Simulation summary

With r²SCAN, we obtain for YCo$_2$ (space group P6/mmm, No. 191) an average QTAIM atomic volume of Y of 15.4 Å^3 and an average QTAIM atomic volume of Co of 18.7 Å^3.
With r²SCAN, we obtain for BaPt$_2$Zn$_3$ (space group Cmcm, No. 63) a Drude plasma frequency of 3.23 eV, an rms band velocity at the Fermi level of 4.32 ×10⁵ m/s, a ρ$_0$ × λ of 22.5 ×10⁻¹⁶ Ω m², a lowest plasma frequency ω$_p$ of 2.69 eV, a maximum Drude plasma frequency of 3.49 eV and a figure of merit ρλ along the optimal transport axis of 19.5 ×10⁻¹⁶ Ω m².